Relaxed structures from a DFT study of gaseous RuH(hfac)(CO)2; name: dicarbonyl(hexafluoroacetylacetonato)hydridoruthenium

They can include metastable forms and fragments. An ion may have rearranged or come apart. Learned potentials proposed many of the starting structures.

The neutral form of RuH(hfac)(CO)2 (7 C, 6 F, 2 H, 4 O and 1 Ru atoms, singlet), relaxed in ωB97X-D3(BJ):
20
pbc="F F F"
Ru 0.324 1.861 0.544
H 0.283 2.421 -0.884
F 3.009 -2.06 0.598
C 2.243 -1.924 -0.494
F 3.007 -1.449 -1.488
F 1.81 -3.143 -0.851
C 1.082 -0.946 -0.204
O 1.485 0.2 0.128
C -0.236 -1.403 -0.316
C -1.328 -0.583 -0.009
C -2.755 -1.168 -0.103
F -2.757 -2.463 -0.456
F -3.468 -0.489 -1.013
F -3.373 -1.061 1.082
O -1.321 0.621 0.359
H -0.415 -2.43 -0.621
C -0.769 3.315 0.968
O -1.448 4.203 1.199
C 1.847 2.926 0.738
O 2.782 3.573 0.822

The cation of RuH(hfac)(CO)2 (7 C, 6 F, 2 H, 4 O and 1 Ru atoms, charge +1, doublet), relaxed in ωB97X-D3(BJ):
20
pbc="F F F"
Ru 0.319 1.791 0.581
H 0.341 2.561 -0.752
F 3.059 -1.946 0.578
C 2.262 -1.898 -0.493
F 2.949 -1.414 -1.53
F 1.844 -3.13 -0.782
C 1.071 -0.958 -0.191
O 1.445 0.225 0.105
C -0.239 -1.428 -0.262
C -1.325 -0.589 -0.011
C -2.772 -1.125 -0.118
F -2.786 -2.421 -0.429
F -3.421 -0.442 -1.064
F -3.389 -0.949 1.053
O -1.281 0.644 0.308
H -0.419 -2.467 -0.534
C -0.943 3.273 0.943
O -1.702 4.085 1.099
C 2.003 2.821 0.731
O 2.984 3.367 0.766

The anion of RuH(hfac)(CO)2 (7 C, 6 F, 2 H, 4 O and 1 Ru atoms, charge -1, doublet), relaxed in ωB97X-D3(BJ):
20
pbc="F F F"
Ru 0.324 1.844 0.536
H 0.273 2.347 -0.92
F 3.008 -2.185 0.6
C 2.225 -1.896 -0.478
F 3.074 -1.373 -1.404
F 1.814 -3.091 -0.973
C 1.09 -0.97 -0.138
O 1.506 0.199 0.315
C -0.233 -1.387 -0.289
C -1.333 -0.602 0.056
C -2.731 -1.133 -0.1
F -2.775 -2.397 -0.593
F -3.493 -0.375 -0.935
F -3.416 -1.164 1.078
O -1.31 0.625 0.545
H -0.416 -2.383 -0.689
C -0.776 3.292 0.899
O -1.461 4.195 1.102
C 1.844 2.898 0.668
O 2.787 3.557 0.722

The neutral form of Ru(hfac)(CO)2 (7 C, 6 F, 1 H, 4 O and 1 Ru atoms, doublet), relaxed in ωB97X-D3(BJ):
19
pbc="F F F"
Ru -1.208 1.649 0.392
F 3.205 -1.429 0.967
C 2.587 -0.304 1.36
F 2.426 -0.363 2.69
F 3.391 0.731 1.078
C 1.217 -0.108 0.67
O 0.635 0.945 1.039
C 0.779 -1.068 -0.249
C -0.449 -0.953 -0.912
C -0.864 -2.054 -1.914
F 0.063 -3.017 -2.034
F -2.008 -2.628 -1.514
F -1.063 -1.518 -3.126
O -1.31 -0.041 -0.81
H 1.411 -1.928 -0.456
C -1.071 3.162 1.497
O -0.975 4.077 2.173
C -2.877 2.246 -0.231
O -3.89 2.599 -0.62

The cation of Ru(hfac)(CO)2 (7 C, 6 F, 1 H, 4 O and 1 Ru atoms, charge +1, singlet), relaxed in ωB97X-D3(BJ):
19
pbc="F F F"
Ru -0.979 1.886 -0.285
F 2.585 -1.526 1.493
C 2.088 -0.301 1.644
F 1.586 -0.181 2.876
F 3.062 0.593 1.478
C 0.957 -0.022 0.622
O 0.537 1.187 0.723
C 0.538 -1.022 -0.248
C -0.416 -0.8 -1.248
C -0.751 -1.91 -2.275
F -0.076 -3.028 -2.012
F -2.059 -2.166 -2.224
F -0.432 -1.481 -3.497
O -1.064 0.275 -1.441
H 1.016 -1.998 -0.186
C -0.773 3.599 0.655
O -0.624 4.568 1.206
C -2.233 1.353 0.971
O -2.963 0.977 1.747

The anion of Ru(hfac)(CO)2 (7 C, 6 F, 1 H, 4 O and 1 Ru atoms, charge -1, singlet), relaxed in ωB97X-D3(BJ):
19
pbc="F F F"
Ru -1.577 1.421 0.141
F 3.329 -0.689 1.359
C 2.466 0.328 1.574
F 2.217 0.36 2.896
F 3.114 1.466 1.257
C 1.152 0.199 0.769
O 0.352 1.133 0.987
C 1.006 -0.905 -0.087
C -0.157 -1.094 -0.852
C -0.235 -2.337 -1.769
F 0.876 -3.106 -1.725
F -1.272 -3.122 -1.423
F -0.412 -1.975 -3.054
O -1.183 -0.384 -0.907
H 1.812 -1.631 -0.158
C -1.891 2.963 1.043
O -2.101 3.955 1.618
C -3.219 1.638 -0.598
O -4.276 1.78 -1.07

The neutral form of RuH(hfac)(CO) (6 C, 6 F, 2 H, 3 O and 1 Ru atoms, singlet), relaxed in ωB97X-D3(BJ):
18
pbc="F F F"
Ru 0.322 2.181 -0.661
H -0.616 2.045 -1.872
F -3.099 -0.244 1.254
C -1.884 -0.586 1.701
F -1.708 -0.031 2.909
F -1.857 -1.919 1.851
C -0.795 -0.083 0.728
O -0.867 1.169 0.557
C 0.111 -1.003 0.19
C 1.176 -0.63 -0.64
C 2.169 -1.71 -1.122
F 1.807 -2.945 -0.744
F 3.389 -1.463 -0.618
F 2.256 -1.694 -2.459
O 1.458 0.527 -1.051
H -0.001 -2.051 0.456
C -0.626 3.742 -0.332
O -1.237 4.694 -0.147

The cation of RuH(hfac)(CO) (6 C, 6 F, 2 H, 3 O and 1 Ru atoms, charge +1, doublet), relaxed in ωB97X-D3(BJ):
18
pbc="F F F"
Ru 0.369 2.132 -0.635
H -0.596 2.132 -1.832
F -3.074 -0.306 1.046
C -1.911 -0.538 1.657
F -1.852 0.183 2.778
F -1.824 -1.83 1.961
C -0.758 -0.111 0.718
O -0.822 1.174 0.478
C 0.145 -1.032 0.247
C 1.197 -0.677 -0.635
C 2.19 -1.752 -1.15
F 1.932 -2.94 -0.607
F 3.43 -1.381 -0.83
F 2.079 -1.837 -2.475
O 1.417 0.479 -1.072
H 0.04 -2.072 0.554
C -0.661 3.742 -0.22
O -1.302 4.635 0.017

The anion of RuH(hfac)(CO) (6 C, 6 F, 2 H, 3 O and 1 Ru atoms, charge -1, doublet), relaxed in ωB97X-D3(BJ):
18
pbc="F F F"
Ru -0.724 0.862 2.118
H -0.197 2.044 3.082
F 3.448 1.164 -0.366
C 2.325 1.355 -1.089
F 2.182 2.682 -1.267
F 2.55 0.817 -2.309
C 1.096 0.756 -0.364
O 0.858 1.317 0.729
C 0.428 -0.307 -0.989
C -0.695 -0.936 -0.41
C -1.35 -2.103 -1.188
F -0.729 -2.393 -2.354
F -1.347 -3.232 -0.453
F -2.633 -1.823 -1.487
O -1.261 -0.685 0.668
H 0.79 -0.66 -1.951
C -1.973 0.627 3.386
O -2.766 0.516 4.243
